[rev-vdW-DF2//r2SCAN+rVV10] amorphous SiO2 surface with 4.1 OH nm⁻², etch step (*O)3Si(OH) + H2O(g) → (*O)2Si(OH)2 + *OH (H2O breaking the Si-O back bond), initial first coordination shell of one Si: four O neighbors at 1.59, 1.61, 1.64, 1.65 Å, in-plane cell area 1.45 nm² (remark: r2SCAN+rVV10 missed its lab check on barriers; a higher saddle may lie on the way; one patch of a glass that a learned potential made; one site of one small amorphous model; the surface is metastable, as it has a lower form): ΔE‡ relative to the adsorbed state = 1.57 eV, transition state energy with respect to the separated reactants = 0.85 eV, reverse activation barrier, Ea,rev = 1.92 eV